Mg3ZnAl (C2/m), (110) surface, 12.5 Å film by DFT (PBEsol) => density of states N(E) averaged over approximately E$_F$ ± 0.2 eV 0.442 states/eV per atom
SrCaMgPAs (Cmc2$_1$, orthorhombic), Si dopant on a P site, 1 out of 6 by M08-HX (remark: doubtful: a hybrid seldom loses a moment, so this one has probably kept a false state from its start) => theoretical widest band gap in the vicinity of the Fermi level 1.957 eV, theoretical HOMO-LUMO energy gap ΔE$_{HL}$ 0.000 eV, net spin magnetization integrated over the cell 0.000 Bohr magnetons, maximum local spin moment 0.002 Bohr magnetons
Sc3Au2Ga4 (C2/m), (001) surface, 7.3 Å film by rev-vdW-DF2 => density of states N(E) averaged over approximately E$_F$ ± 0.2 eV 0.564 states/eV per atom
NpP (Pm$\bar{3}$m, cubic) by r2SCAN meta-GGA (remark: doubtful) => c$_{11}$ 132.7 GPa, c$_{12}$ 51.58 GPa, c$_{44}$ -25.30 GPa